First-principles data

amorphous SiO2 with 4.1 OH/nm², RuO4 adsorbed on a full inhibitor layer of 2,2,6,6-tetramethyl-3,5-heptanedione (enol) (bound by Hthd + OH* → C11H19O2* + H2O; 1.4 per nm²), 1.45 nm² cell by transition-state theory on r2SCAN+rVV10 (remark: not checked against measurements; one patch of a glass that a learned potential made; the reference layer relaxed to a lower form; the slab has a lower form; with estimated vibrations) => molecular desorption activation energy from the local Arrhenius slope at 250 °C 0.39 eV, log10 of the pre-exponential for desorption of the adsorbed molecule without reaction, in s⁻¹, at 250 °C 15.4, log10 of the rate coefficient for molecular desorption in s⁻¹ at 150 °C 10.7, log10 of the rate coefficient for molecular desorption in s⁻¹ at 250 °C 11.6, log10 of the rate coefficient for molecular desorption in s⁻¹ at 350 °C 12.2